First-principles data

DFT (PBEsol) predicts that Al substituting for Si (site 2 of 2) in SnHfSi$_2$O$_8$ [I$\bar{4}$m2, No. 119] (1/6 substitution) (remark: doubtful) has a substitution energy E$_{sub}$ of 2.9 eV. DFT (PBEsol) gives Se substituting for N (next to 2 Hf, 2 Ti and 2 Zr) in Hf2ZrTiN4 [I4/mmm] (1 in 16) (remark: doubtful) a substitution energy E$_{sub}$ of 4.5 eV.